DFT-r2SCAN predicts that AlGa2InN2P2 (Pm, No. 6) has a mean atomic volume of 16.7 Å³ per atom.
DFT-PBEsol gives the (001) surface of V2Ni3 (Cmcm) (6.1 Å film) an E_surf of 2.56 J m⁻².